DFT results

Crystal	Symmetry	Case	Theory	Remark	Result
MnPd$_{9}$Ga$_{2}$	P4/mmm	neutral vacant Pd site (site 3 of 4), 48-atom cell, chemical potentials of the pure elements	DFT (r2SCAN)	not the ground state	formation energy E$_{f}$ 0.98 eV
MgScRhZn	F-43m	Cu substituting for Rh, 1 in 8	MACE-MPA-0 (machine-learned potential)	-	substitution energy E$_{sub}$ 0.92 eV